First-principles data

1. orthorhombic calcium palladium germanide Ca2Pd4Ge3 (No. 64): r2SCAN volume 18.0 Å³/atom
2. rhombohedral LuNb3(PO4)6 (No. 146): r2SCAN volume 14.6 Å³/atom
3. tetragonal Sr-Au-Sn compound SrAu2Sn2 (No. 139): r2SCAN volume 25.6 Å³/atom
4. tetragonal lanthanum cobalt rhodium arsenide La2Co3RhAs4 (No. 115): r2SCAN volume 17.1 Å³/atom
5. orthorhombic rubidium sodium vanadium selenide Rb2NaVSe4 (No. 70): r2SCAN+rVV10 volume 32.7 Å³/atom
6. tetragonal Sc-Ti-Al compound ScTi2Al2 (No. 127): r2SCAN volume 18.3 Å³/atom
7. monoclinic Zr-Ta-Co compound ZrTaCo2 (No. 11): r2SCAN volume 15.2 Å³/atom
8. triclinic GeBrCl (No. 2): r2SCAN+rVV10 volume 28.4 Å³/atom